DD-PBE0 on HSE06 geometries predicts that Rh$_{Ga}$ in alpha-gallium nitride (charge 0, spin 1, about C3v symmetry, nucleus: Ga with 4 N at 1.94 to 1.95 Å, 6.39 Å from the atom with the most spin, mean of 6 alike) has an e²qQ/h for ⁶⁹Ga of 3.06 MHz and a Voronoi atomic spin population ρ of 0.001 electrons.